First-principles data

Compound & Space group & Case & Functional & Result \\
\hline
cubic RbMnF₃ & - & - & r²SCAN & maximum site-projected spin moment 4.573 μB \\
In₅N₃As₂ & I-4m2 & - & PET-OMat-S (machine-learned potential) & cell volume per atom 20.8 Å3/atom \\
Fe₇Pt₈Ni & Cmmm & -3% biaxial strain in the (001) plane & EAM (force field) & cell volume per atom 12.5 Å3/atom \\
R-phase BiFeO₃ & - & +2% uniaxial strain along [0001] & MACE-MPA-0 (machine-learned potential) & strain energy 1.920 meV per atom; uniaxial stress (+ tensile, − compressive) 2.406 GPa \\
tetragonal perovskite CsAgF₃ & - & +1.5% biaxial strain in the (001) plane & MACE-MPA-0 (machine-learned potential) & strain energy 0.808 meV per atom; mean in-plane normal stress in the tension-positive convention 0.427 GPa \\
ordered AlP₀.₅As₀.₅ & P3m1 & - & PBEsol & softest optical mode frequency at q = 0 (negative if unstable) 82.75 1/cm; mean high-frequency relative permittivity 8.952 \\
ordered Si₀.₅Ge₀.₅ & Cm & +1.6% biaxial strain in the (010) plane, other dimensions held & MACE-MPA-0 (machine-learned potential) & softest optical mode frequency at q = 0 (negative if unstable) 101.5 1/cm \\
Cr₃Co₃Bi₂ & P-6m2 & - & PBEsol & D(E) averaged from about 0.2 eV below to about 0.2 eV above E_F 1.099 states/eV per atom; spin polarization near the Fermi level -24.23 %; maximum site-projected spin moment 0.859 μB \\